Calculated properties

compound & space group & system & method & remark & result \\
\hline
Sc3HfC2S2 & P3m1 & (11-20) surface, 8.5 Å film & hybrid DFT (HSE06) & doubtful: it includes the strain energy of another functional's geometry & surface energy γ 1.99 J/m^2 \\
NaClF$_2$ & R$\bar{3}$m & (10$\bar{1}$0) surface, slab thickness = 5.4 Å & hybrid DFT (HSE06) & doubtful: it includes the strain energy of another functional's geometry & surface energy γ 0.29 J/m^2 \\
Sn$_3$Pd$_{12}$Nb & P4/mmm & neutral $\mathrm{Sn_{Pd}}$ (site 2 of 5), 32-atom supercell & rSCAN & - & D(E) averaged from about 0.4 eV below to about 0.4 eV above E$_F$ 0.462 states/eV per atom \\
W3MoS7Te & P3m1 & Bi substituting for Te, 1 in 4 & PET-MAD-S 1.6+D3(BJ) (machine-learned potential) & - & substitution energy 0.78 eV \\